GGA-PBEsol gives a neutral Zr vacancy in VZr (Pm-3m) (32-atom cell, Zr-rich) a defect formation enthalpy ΔH_f of 3.25 eV. PET-OMAD-S (machine-learned potential) gives a neutral Ge vacancy (site 3 of 4) in Ge6 Se5 Te1 (Cm, #8) (36-site supercell, all Δμ = 0 relative to the elemental phases) a defect formation enthalpy ΔH_f of 0.29 eV. DFT-LDA predicts that a neutral Zr antisite on the Ti site (5-fold site) in O9 Pb3 Ti2 Zr1 (Pm, #6) (30-site supercell, all Δμ = 0 relative to the elemental phases) (remark: doubtful: it includes the strain energy of another functional's geometry) has a defect formation enthalpy ΔH_f of -0.94 eV. PBE+D3(BJ) gives a neutral S antisite on the W site in Nb1 S4 W1 (Pmma, #51) (24-site supercell, all Δμ = 0 relative to the elemental phases) a defect formation enthalpy ΔH_f of 4.30 eV. PET-OMat-S (machine-learned potential) predicts that a neutral Se vacancy in thallium arsenic selenide (Tl3AsSe3) (R3m, #160) (28-site supercell, all Δμ = 0 relative to the elemental phases) has a defect formation enthalpy ΔH_f of 1.33 eV. MACE-MPA-0 (machine-learned potential) gives neutral Li in an interstitial position in As1 Ca2 Mg4 N3 (Cm, #8) (50-site supercell, all Δμ = 0 relative to the elemental phases) a defect formation enthalpy ΔH_f of 0.11 eV. PW91 predicts that a neutral Ga vacancy in Al1 C2 Ga1 Ti4 (P-6m2, #187) (32-site supercell, all Δμ = 0 relative to the elemental phases) (remark: doubtful: it includes the strain energy of another functional's geometry) has a defect formation enthalpy ΔH_f of 2.52 eV. RPBE predicts that a neutral Cd vacancy in Cd4 S1 Se3 (P-43m, #215) (32-site supercell, all Δμ = 0 relative to the elemental phases) (remark: doubtful: it includes the strain energy of another functional's geometry) has a defect formation enthalpy ΔH_f of 3.34 eV. GGA-PBEsol predicts that a neutral Al antisite on the Ni site in Al4 Ni1 (C2/m, #12) (30-site supercell, μ_Ni at the Ni-rich limit) (remark: doubtful) has a defect formation enthalpy ΔH_f of 1.28 eV. PET-OMat-S (machine-learned potential) gives a neutral Ru vacancy (site 2 of 2) in Ru4Ge3C (R3) (32-atom cell, from the pure elements) a defect formation enthalpy ΔH_f of 1.18 eV. SevenNet-0 (machine-learned potential) gives a neutral Fe antisite on the Co site in Co3 Fe1 Mn1 Ni3 (R-3m, #166) (32-site supercell, all Δμ = 0 relative to the elemental phases) a defect formation enthalpy ΔH_f of -0.05 eV. PET-OMat-S (machine-learned potential) gives a neutral Ti vacancy (next to 6 N) in C1 N2 Nb1 Ti2 (P3m1, #156) (24-site supercell, all Δμ = 0 relative to the elemental phases) a defect formation enthalpy ΔH_f of 3.46 eV.